{"compound": "gallium mononitride (GaN)", "system": "V_Ga-Ge_Ga complex, lowest-energy configuration for each charge state", "method": "HSE06 hybrid DFT", "remark": "not checked against measurements", "(2-/1-) charge transition level above the VBM [eV]": 1.90, "shift per unit pressure of the (-1/-2) defect level measured from the valence band edge, E_T − E_V [meV/GPa]": 5, "d(E_C − E_T)/dp, -1/-2 level [meV/GPa]": 33}
{"compound": "single W vacancy in suspended monolayer 2H-WS2 subjected to 4% equibiaxial tension", "method": "r2SCAN+rVV10", "remark": "such values missed their lab check", "(1-/0) charge transition level above the VBM [eV]": 0.60, "(1-/0) charge transition level below the CBM [eV]": 0.42, "(0/-1) charge transition level relative to the vacuum level [eV]": -5.09, "(2-/1-) charge transition level above the VBM [eV]": 1.48, "(2-/1-) charge transition level below the CBM [eV]": -0.46, "(-1/-2) charge transition level relative to the vacuum level [eV]": -4.21}
{"compound": "Pt on Mo's site beside an adatom of H in free-standing monolayer 2H-MoS2", "method": "r2SCAN+rVV10", "remark": "such values missed their lab check", "(1-/0) charge transition level above the VBM [eV]": 1.34, "(1-/0) charge transition level below the CBM [eV]": 0.42, "(0/-1) charge transition level relative to the vacuum level [eV]": -4.82}
{"compound": "wurtzite BeO", "space_group": "P63mc", "system": "As on Be's site", "method": "HSE06 hybrid DFT", "remark": "the host's gap may be too narrow", "(3-/1-) charge transition level above the VBM [eV]": 7.15, "(3-/1-) charge transition level below the CBM [eV]": 2.42}
{"compound": "monoclinic arsenic(III) selenide", "system": "In_As defect, 4e position, CN = 3 (Se), average neighbour distance 2.42 Å", "method": "HSE06 hybrid DFT", "remark": "a lower state may be missing; a charge may not be stable", "(1-/0) charge transition level above the VBM [eV]": 1.91, "(1-/0) charge transition level below the CBM [eV]": 0.14}
{"compound": "alpha-quartz SiO2", "space_group": "P3221", "system": "Hg on Si's site, in its lowest form at each charge", "method": "HSEsol", "remark": "not checked against measurements", "(2-/1-) charge transition level above the VBM [eV]": 3.83, "shift per unit pressure of the (-1/-2) defect level measured from the valence band edge, E_T − E_V [meV/GPa]": -1, "d(E_C − E_T)/dp, -1/-2 level [meV/GPa]": 105}
{"compound": "HfO2", "space_group": "Pca21", "system": "Zr on Hf's site, in its lowest form at each charge", "method": "DD-r2SCAN", "remark": "not checked against measurements", "(1-/0) charge transition level above the VBM [eV]": 6.15, "shift per unit pressure of the (0/-1) defect level measured from the valence band edge, E_T − E_V [meV/GPa]": 20, "d(E_C − E_T)/dp, 0/-1 level [meV/GPa]": -9}
{"compound": "Ag-for-Sn substitution in a freestanding 1T-phase SnS2 monolayer", "method": "r2SCAN+rVV10", "remark": "the same atoms are lower as another defect; such values missed their lab check", "(1+/2+) charge transition level above the VBM [eV]": -0.60, "(1+/2+) charge transition level below the CBM [eV]": 2.56, "(+2/+1) charge transition level relative to the vacuum level [eV]": -7.72, "(0/1+) charge transition level above the VBM [eV]": 0.29, "(0/1+) charge transition level below the CBM [eV]": 1.67, "(+1/0) charge transition level relative to the vacuum level [eV]": -6.83}
{"compound": "bixbyite indium sesquioxide", "space_group": "Ia-3, #206", "system": "H_O defect", "method": "r2SCAN with HSE06 band edges + a hydrogenic model with r2SCAN's band mass", "remark": "the host's gap may be too narrow; this method missed its lab check", "(0/1+) charge transition level above the VBM [eV]": 2.58, "(0/1+) charge transition level below the CBM [eV]": 0.03}
{"compound": "ordered Sc0.125Al0.875N", "space_group": "Cm, #8", "system": "Ti_i defect, ordered phase of the alloy", "method": "r2SCAN with HSE06 band edges", "remark": "a lower state may be missing; less sure for a partly filled d or f shell; an unsure finite-size correction; the host's gap may be too narrow", "(3+/4+) charge transition level above the VBM [eV]": 1.44, "(3+/4+) charge transition level below the CBM [eV]": 3.91, "(2+/3+) charge transition level above the VBM [eV]": 2.42, "(2+/3+) charge transition level below the CBM [eV]": 2.92}
{"compound": "greenockite (cadmium(II) sulfide)", "system": "B_S defect", "method": "r2SCAN+rVV10 with HSE06 band edges", "(1+/3+) charge transition level above the VBM [eV]": 0.78, "(1+/3+) charge transition level below the CBM [eV]": 1.44, "(1-/1+) charge transition level above the VBM [eV]": 1.78, "(1-/1+) charge transition level below the CBM [eV]": 0.45}
{"compound": "carbon (C)", "space_group": "Fd-3m, #227", "system": "Ga_C defect, lowest-energy configuration for each charge state", "method": "DD-r2SCAN", "(0/1+) charge transition level above the VBM [eV]": 0.19, "shift per unit pressure of the (+1/0) defect level measured from the valence band edge, E_T − E_V [meV/GPa]": 0, "d(E_C − E_T)/dp, +1/0 level [meV/GPa]": 5}
{"compound": "rhombohedral germanium(II) telluride", "system": "Na_Ge defect", "method": "HSE06 + a hydrogenic model with r2SCAN's band mass", "remark": "spin-orbit coupling matters here, and is left out; this method missed its lab check", "(1-/0) charge transition level above the VBM [eV]": 0.00, "(1-/0) charge transition level below the CBM [eV]": 0.73}
{"compound": "tetragonal BaTiO3", "space_group": "P4mm", "system": "Si on Ba's site", "method": "HSE06 hybrid DFT", "remark": "the perfect host is probably unstable at 0 K; the host's gap is unsure", "(1+/2+) charge transition level above the VBM [eV]": 3.03, "(1+/2+) charge transition level below the CBM [eV]": 0.33, "(0/1+) charge transition level above the VBM [eV]": 3.30, "(0/1+) charge transition level below the CBM [eV]": 0.06}
{"compound": "rutile MgF2", "space_group": "P42/mnm", "system": "interstitial B", "method": "DD-RSH-CAM", "remark": "a lower state may be missing; the host's gap may be too wide; this method missed its lab check", "(2-/1-) charge transition level above the VBM [eV]": 13.13, "(2-/1-) charge transition level below the CBM [eV]": 1.07, "(3-/2-) charge transition level above the VBM [eV]": 13.64, "(3-/2-) charge transition level below the CBM [eV]": 0.57}
{"compound": "interstitial O in amorphous In-Ga-Zn oxide (In:Ga:Zn = 1:4:1)", "system": "at a site where it rests at charge 0 as a peroxide ion, with O bonded to Ga at 1.89 Å, In at 2.11 Å, and O bonded to Ga at 1.94 Å, Zn at 2.10 Å", "method": "HSE06 hybrid DFT", "remark": "a learned potential made the glass; not checked against measurements, and a related check on crystals missed; one site in one model", "(2-/0) charge transition level above the VBM [eV]": 1.67}
{"compound": "cubic yttrium(III) oxide", "system": "Si_O defect", "method": "G0W0 from r2SCAN + r2SCAN relaxation energies", "remark": "the host's gap may be too narrow; not converged with the cell's size; not checked against measurements", "(2-/0) charge transition level above the VBM [eV]": 5.17}
{"compound": "cubic BAs", "space_group": "F-43m", "system": "Fe on B's site", "method": "HSE06 hybrid DFT", "remark": "less sure for a partly filled d or f shell; this method missed its lab check", "(0/1+) charge transition level above the VBM [eV]": 0.26, "(0/1+) charge transition level below the CBM [eV]": 1.57, "(1-/0) charge transition level above the VBM [eV]": 0.88, "(1-/0) charge transition level below the CBM [eV]": 0.94}
{"compound": "O interstitial in amorphous Ga2O3", "system": "at a site where it relaxes in charge state 0 to a peroxide ion, with O–Ga bonds of 1.86 and 2.16 Å on one O and 1.90 and 2.16 Å on the other", "method": "HSE06 hybrid DFT", "remark": "a learned potential made the glass; not checked against measurements, and a related check on crystals missed; one site in one model", "(2-/0) charge transition level above the VBM [eV]": 2.42}
{"compound": "(OH)_Se in free-standing monolayer 2H-WSe2", "method": "rev-vdW-DF2", "remark": "such values missed their lab check", "(0/1+) charge transition level above the VBM [eV]": 1.01, "(0/1+) charge transition level below the CBM [eV]": 0.59, "(+1/0) charge transition level relative to the vacuum level [eV]": -4.30, "(1-/0) charge transition level above the VBM [eV]": 1.55, "(1-/0) charge transition level below the CBM [eV]": 0.05, "(0/-1) charge transition level relative to the vacuum level [eV]": -3.76}
{"compound": "vanadium on Zr's site in free-standing monolayer 1T-ZrS2", "method": "rev-vdW-DF2", "remark": "such values missed their lab check", "(0/2+) charge transition level above the VBM [eV]": -0.29, "(0/2+) charge transition level below the CBM [eV]": 1.42, "(+2/0) charge transition level relative to the vacuum level [eV]": -6.88}
{"compound": "O substituting for N in free-standing single-layer h-BN", "method": "r2SCAN+rVV10 + spin-orbit coupling", "remark": "such values missed their lab check", "(0/1+) charge transition level above the VBM [eV]": 3.36, "(+1/0) charge transition level relative to the vacuum level [eV]": -2.68}
{"compound": "α-aluminum trifluoride", "space_group": "R-3c, #167", "system": "Mo_Al defect", "method": "r2SCAN with HSE06 band edges", "remark": "less sure for a partly filled d or f shell; an unsure finite-size correction; the carriers may be the host's own; a charge may not be stable; the host's gap may be too narrow", "(2+/3+) charge transition level above the VBM [eV]": 0.79, "(2+/3+) charge transition level below the CBM [eV]": 9.72}
{"compound": "elemental silicon (Si)", "system": "N_i-C_Si complex, lowest-energy configuration for each charge state", "method": "HSE06 hybrid DFT", "(1-/0) charge transition level above the VBM [eV]": 0.98, "shift per unit pressure of the (0/-1) defect level measured from the valence band edge, E_T − E_V [meV/GPa]": 32, "d(E_C − E_T)/dp, 0/-1 level [meV/GPa]": -50}